Calculated properties

DFT-r2SCAN run on Hf2LaO7Y in Imma, V_O^{0} (site 3 of 4), supercell size: 44 atoms finished: calculated largest spacing between adjacent energy levels near the Fermi level = 2.558 eV, calculated HOMO-LUMO energy gap ΔE_HL = 1.615 eV
PET-OMAD-S (machine-learned potential) run on Ge3PbSi2 in Pmn21 finished: shear modulus (VRH average) = 31.11 GPa, Hill Young's modulus E_H = 79.49 GPa, largest normal-mode wavenumber at the simulation cell's Brillouin-zone center = 440.3 1/cm, Poisson's ratio (Voigt–Reuss–Hill average) = 0.278, v_L (polycrystal) = 4.286 km/s, S-wave velocity of the polycrystalline material = 2.378 km/s
AM05 run on AlGa5P6 in P3m1, Cd_Al, 1 in every 4 substituted (remark: doubtful) finished: total magnetization of the cell = 0.045 Bohr magnetons, largest atomic spin magnetic moment = 0.005 Bohr magnetons
DFT-r2SCAN run on pyrite-type OsS2(001) surface in Pa-3, film thickness 11.2 Å finished: ionization potential = 5.07 eV